First-principles data

Crystal & Case & Theory & Remark & Result \\
\hline
(CH$_3$)$_3$CNH$_2$* dissociation to CH$_3$C(CH$_2$)(CH$_3$)NH$_2$* + H* on C$_6$H$_6$/Mo(110) with 1.7 C$_6$H$_6$ species/nm² & 1.75 nm² cell & rev-vdW-DF2 & this method missed its lab check on clean surfaces' barriers; any barrier to entering the layer is left out & energy of the transition state relative to the gas-phase reactant -0.55 eV \\
CH$_3$CH$_2$I(a) → CH$_2$CH$_2$I(a) + H(a) on Ru(0001) precovered with 1.3 2,3-dimethylbutadiene/nm² & 1.59 nm² cell, dmbd: 2,3-dimethylbutadiene & optB88-vdW//rev-vdW-DF2 & the same calculation in rev-vdW-DF2 missed its lab check on clean surfaces' barriers; any barrier to entering the layer is left out; a reactant or product has no intact minimum; further bonds break past the saddle & energy of the transition state relative to the gas-phase reactant -1.15 eV \\
reaction IrCp(CO)2* → Ir(CO)2* + (Cp)* on Ir(111) precovered with 5.0 O per nm² & 1.61 nm² cell & rev-vdW-DF2 & this method missed its lab check on clean surfaces' barriers; DFT didn't follow the whole path & energy of the transition state relative to the gas-phase reactant -2.44 eV; energy of the transition state less that on the clean surface, both relative to the gas 0.71 eV \\
elementary step chd* → cyclo[CH$_2$CHCHCHCHCH]* + H* on Rh(111) with coadsorbed PF$_3$ at 3.0 per nm² & 1.01 nm² cell, chd: 1,3-cyclohexadiene & r2SCAN+rVV10//rev-vdW-DF2 & the same calculation in rev-vdW-DF2 missed its lab check on clean surfaces' barriers; any barrier to entering the layer is left out; the saddle is mainly another motion than the bond's breaking; the slab's lower magnetic state isn't used & energy of the transition state relative to the gas-phase reactant -2.37 eV \\
the reaction Rh(CH2CHCH2)(CO)2* → Rh(CH2CCH2)(CO)2* + H* on Si-terminated MnP-type RhSi(011) (axes b < a < c) precovered with 7.6 CH3 per nm² & 1.58 nm² cell & optB88-vdW//rev-vdW-DF2 & the same calculation in rev-vdW-DF2 missed its lab check on clean surfaces' barriers; the barrier may be far too high, as the path may not begin at the reactant's lowest pose; the layer rearranges into a higher form than its reference, and a lower one may exist; the search may have missed a lower arrangement of the layer; the barrier may be too low, as DFT didn't follow the whole path & energy of the transition state relative to the gas-phase reactant 1.42 eV; energy of the transition state less that on the clean surface, both relative to the gas 2.34 eV \\
the reaction SiH3CH3* → SiH2CH3* + H* on Si-terminated NbSi2(10-12) precovered with 16.3 F per nm² & 1.53 nm² cell & RPBE//rev-vdW-DF2 & the layer has a lower arrangement that the search missed; the surface itself rearranges; the layer rearranges into a higher form than its reference, and a lower one may exist; may include a further rebuilding of the surface & energy of the transition state relative to the gas-phase reactant 2.37 eV \\
reaction Ru(acac)3* → Ru(CH3C(O)CC(CH3)O)(acac)2* + H* on Al-terminated RuAl(100) precovered with 1.9 CH3CH(CH2)CH3 per nm² & 1.61 nm² cell, acac: acetylacetonate & optB88-vdW//rev-vdW-DF2 & the same calculation in rev-vdW-DF2 missed its lab check on clean surfaces' barriers; any barrier to entering the layer is left out & energy of the transition state relative to the gas-phase reactant -1.89 eV \\
ScCl$_3$* → ScCl$_2$* + Cl* on Al/Sc-terminated Al$_3$Sc(111) with 8.6 preadsorbed CH$_3$ per nm² & 1.16 nm² cell & optB88-vdW//rev-vdW-DF2 & the same calculation in rev-vdW-DF2 missed its lab check on clean surfaces' barriers; any barrier to entering the layer is left out; only an estimate, as no saddle converged & energy of the transition state relative to the gas-phase reactant 0.08 eV \\
reaction MoH2Cp2* → MoHCp2* + H* on Si-terminated tetragonal MoSi2(112) precovered with 7.3 H per nm² & 1.65 nm² cell & optB88-vdW//rev-vdW-DF2 & the same calculation in rev-vdW-DF2 missed its lab check on clean surfaces' barriers; the surface itself rearranges; any barrier to entering the layer is left out & energy of the transition state relative to the gas-phase reactant -0.80 eV \\